Zr3Ni3Sb4 [I-43d], at 300 K; r²SCAN; cubic-to-harmonic force ratio in percent at classical thermal displacements: 16; percent 4-phonon contribution to τ⁻¹ of heat-carrying phonons: 5; coherences' conductivity κ_C as a percentage of total lattice thermal conductivity: 8